Computed values

## clean α-Al$_{2}$O$_{3}$(1$\bar{1}$02), surface Al atom (bonded to 5 O, and to O of the adsorbate; 0.2 Å below the adsorbate-free surface's top heavy atom; Al-O 1.80 to 2.09 Å, Al-adsorbate O 1.85 Å) beside reacted acetylacetone (enol) (split into C5H7O2 (on Al) and H (on O)), coverage 0.82 per nm²
r2SCAN ΔSCF on r2SCAN+rVV10 geometries results
remark: other products may be lower
Al 2p3/2 relative binding energy (substrate line set to zero): -0.09 eV
Al 2p3/2 XPS shift due to initial-state effects, measured from the substrate's own peak: -0.21 eV
final-state component of the Al 2p3/2 CLS (referenced to the substrate line): 0.12 eV